Calculated properties

DFT-PBEsol predicts that L12 yttrium trialuminide (Pm-3m) has a second-order elastic constant C<sub>44</sub> of 67.47 GPa, a Hill-averaged Poisson ratio of 0.182, a speed of sound (longitudinal, polycrystalline) of 6.705 km s⁻¹, a polycrystalline transverse sound velocity of 4.181 km s⁻¹ and a θ<sub>D</sub> from the mean sound velocity of 515.9 K.